First-principles data

crystal; symmetry; case; method; remark; result
In2Au3Sb; C2/m; neutral H_i defect, 36-atom simulation cell; DFT-PBEsol; doubtful; density of states within about 0.4 eV of the Fermi level 0.370 states/eV per atom
AlGa4InSb6(010) slab; Cm; 19.6-Å-thick slab; DFT-HSE06; -; electron affinity 3.68 eV
Pt2Ni2Cu2Al9; P-3m1; Ga substituting for Al (next to 6 Ni), 1 in 27; DFT-r2SCAN; -; substitution energy 0.43 eV
α-SnSe; Pnma; Al substituting for Sn, 1 in 16; r²SCAN+rVV10; -; "lattice constant a 11.70 Å; lattice constant b 4.101 Å; lattice constant c 4.510 Å; mean distance from the doped site to its 3 nearest neighbours 2.426 Å; change in volume per atom -0.458 %"
Al4Si; I4/m; (110) surface, 13.2 Å film; DFT-HSE06; -; density of states within about 0.2 eV of the Fermi level 0.356 states/eV per atom
AlGa2InO6(001) slab; C2/c; 5.2-Å-thick slab; DFT (LDA); -; ionization energy 7.33 eV
ZnPdAgCa2; C2/c; -; DFT-PBEsol; -; formation energy -0.47 eV/atom
InZrHf2C; P4/mmm; neutral V_Hf defect, 30-atom cell, μi = μi(pure element); DFT-PBEsol; -; formation energy 2.16 eV
CuPd6Ba2P; R-3m; Ag_Cu defect, 1/4 substitution; DFT-PBEsol; -; density of states within about 0.4 eV of the Fermi level 0.398 states/eV per atom
MoWS3Se; Cm; -; DSH; -; "calculated widest gap near the Fermi level 1.398 eV; calculated gap between filled and empty levels 1.398 eV"
HfTa5W6; Immm; (001) surface, 6.8 Å film; DFT-PBEsol; -; surface energy 3.19 J/m2
SnPtSc; -; (10-10) surface slab, around 8 angstroms thick, outermost platinum swapped out for copper; DFT-r2SCAN; -; density of states within about 0.2 eV of the Fermi level 0.874 states/eV per atom
Ta3B2(101) slab; P4/mbm; 5.8-Å-thick slab; DFT-PBEsol; -; density of states within about 0.2 eV of the Fermi level 0.556 states/eV per atom
AcHO2; P21; -; HISS; -; calculated smallest direct gap 5.946 eV
Nb2PdS6; C2/m; atomically thin sheet, layer number N = 1; DFT-r2SCAN; -; density of states within about 0.2 eV of the Fermi level 0.145 states/eV per atom
Mo2TiWS8; Pmm2; neutral V_Mo defect (site 1 of 2), 24-atom simulation cell; r²SCAN+D3(BJ); -; density of states within about 0.4 eV of the Fermi level 0.557 states/eV per atom
MoW3SSe7; Pm; neutral V_Se defect (site 6 of 7), 24-atom cell, μi = μi(pure element); DFT-HSE06; doubtful: it includes the strain energy of another functional's geometry; formation energy 3.08 eV
MgAs2; -; (001) surface slab, around 8 angstroms thick, outermost arsenic swapped out for phosphorus; HISS; -; calculated smallest direct gap 2.008 eV
Hf9SeS17; R3m; -; DD-r²SCANH; -; "calculated widest gap near the Fermi level 2.198 eV; calculated gap between filled and empty levels 2.198 eV"
CuCo4Ti3; R-3m; neutral Cu_Ti defect (8-fold site), 32-atom simulation cell; mBEEF; -; density of states within about 0.4 eV of the Fermi level 0.570 states/eV per atom
Fe5GaP; P4/mmm; neutral Ga-on-P antisite, 28-atom cell, from the pure elements; DFT-r2SCAN; -; formation energy 1.48 eV
PdY2Ge(010) slab; Amm2; 7.7-Å-thick slab; WC; -; density of states within about 0.2 eV of the Fermi level 0.789 states/eV per atom
orthorhombic dichromium boride(010) slab; -; 7.3-Å-thick slab; DFT-PBEsol; -; density of states within about 0.2 eV of the Fermi level 1.136 states/eV per atom
HgCa2I4; R-3m; -; SCAN+rVV10; -; mean electron effective mass 0.83 m_e
lanthanum gallate; Imma; -; SevenNet-l3i5 (machine-learned potential); -; formation energy -2.68 eV/atom
V4Ni3CuO14; P1; -; AM05; doubtful: it includes the strain energy of another functional's geometry; formation energy -1.75 eV/atom
barium yttrium oxide; Cmcm; -; r²SCAN+D3(BJ); -; "calculated widest gap near the Fermi level 3.417 eV; calculated gap between filled and empty levels 3.417 eV"
ScYN2; Pmmm; -; EV93; doubtful: the gap is so narrow that the bands may be inverted; mean electron effective mass 0.20 m_e
HfGeO4; I41/a; (101) surface, 8.8 Å film; DFT-r2SCAN; -; calculated band gap 4.00 eV
Ni3PtCuCo2; P-1; -; EAM (force field); -; "shear modulus (Hill average) 68.08 GPa; Young's modulus (Hill average) 182.0 GPa; highest zone-centre vibration of the computed cell 301.2 cm⁻¹; energy of mixing from Co2Pt2Ni3 and Co2Cu2Ni3 in the C2/m structure -13.11 meV/atom; Poisson's ratio (Hill average) 0.337; longitudinal speed of sound in a polycrystal 4.897 km/s"
Sn3Pb4S7; Imm2; neutral Sn_S defect (site 3 of 7), 28-atom cell, μi = μi(pure element); vdW-DF-cx; doubtful: it includes the strain energy of another functional's geometry; formation energy 2.94 eV
Hf5ScN5; P-1; S_N defect (site 1 of 3), 1/15 substitution; DFT-PBEsol; -; density of states within about 0.4 eV of the Fermi level 0.331 states/eV per atom